Q: What does HISS give for magnesium on the gallium site near the interface of a-Al2O3 on a-InGa3Zn2O8 (2.3 Å into the amorphous InGa3Zn2O8 from interface 1) (remark: one site in one model; the same calculation in HSE06 missed its lab check)?
A: The transition level above valence band of amorphous InGa3Zn2O8 (0/-1) is 1.54 eV.

Task: estimate the TASK result for an O vacancy with added H and F near the interface of amorphous HfO2 on amorphous InGa3Zn2O8 (0.7 Å into the amorphous InGa3Zn2O8 from interface 1) (remark: one site in one model; one charge is only metastable; the glass itself may hold the carrier; the passivant doesn't stay bonded at the defect; the same calculation in HSE06 missed its lab check).
Answer: transition level above valence band of amorphous InGa3Zn2O8 (+2/+1) 3.52 eV